Formula	Symmetry	System	Theory	Remark	Result
NaAlSe2	I-42d	-	GGA-PBEsol	without LO-TO splitting	top optical phonon 377 cm-1
tetragonal Cs$_2$CrClBr$_5$	No. 107	AFM, alternating (001) planes	HSE	-	calculated band gap 0.00 eV
monoclinic Al$_3$Te$_2$Se$_2$	No. 12	+0.75% isotropic strain within the (100) plane	r2SCAN+rVV10	-	density of states within about 0.2 eV of the Fermi level 0.217 states/eV per atom
cubic Sr$_3$SnSe	No. 221	-	DFT-LDA	-	bulk modulus 37 GPa
tetragonal ordered Ba$_{0.25}$Sr$_{0.75}$S	No. 123	-	DFT-LDA	doubtful: it includes the strain energy of another functional's geometry	energy of formation -2.27 eV/atom
Ti5Al11	P4mm	+1.2% uniaxial strain along [110]	r²SCAN	-	density of states within about 0.4 eV of the Fermi level 0.440 states/eV per atom; energy relative to the unstrained cell 1.426 meV/atom; uniaxial stress, positive in tension 2.558 GPa
trigonal AgAuCu$_3$In	No. 164	ordered, space group P$\bar{3}$m1, 100% unlike pairs	r²SCAN	-	volume 15.0 Å³/atom
trigonal SiSb$_4$Se$_7$	No. 164	keeping the SiBi$_4$Se$_7$ lattice	PBE0-1/3+SOC	-	calculated band gap 1.16 eV
monoclinic Ag$_2$Au$_6$GeSb	No. 5	keeping the Ag$_2$Au$_6$InSb lattice	HISS	-	density of states within about 0.2 eV of the Fermi level 0.210 states/eV per atom
rhombohedral SrLa$_2$SnO$_6$	No. 146	-	GW (G₀W₀@r2SCAN)	-	calculated band gap 5.35 eV
triclinic CuAgAl$_2$S$_2$Te$_2$	No. 1	ordered, space group P1, 58% unlike pairs	MACE-MPA-0 (machine-learned potential)	-	energy relative to the P1 order with 67% unlike pairs 14.31 meV/atom
trigonal Nb$_4$MoSi$_3$C$_8$	No. 156	-1.6% isotropic strain within the (0001) plane	r²SCAN	-	volume 12.3 Å³/atom